r2SCAN meta-GGA run on YIr4Ga6(001) surface in I-42m, No. 121, t_film = 4.6 Å finished: surface energy = 1.7 J/m2
SCAN run on K2Sn3Te5(100) surface in C2/m, No. 12, t_film = 20.4 Å (remark: doubtful: it includes the strain energy of another functional's geometry) finished: surface energy = 0.2 J/m2
HSE06 hybrid DFT run on Y3Sn7(100) surface in Cmmm, No. 65, t_film = 6.5 Å (remark: doubtful: it includes the strain energy of another functional's geometry) finished: surface energy = 0.9 J/m2
r2SCAN+SOC run on BaSc2S3 in P-3m1, (11-20) surface, 7.6 Å film finished: surface energy = 0.8 J/m2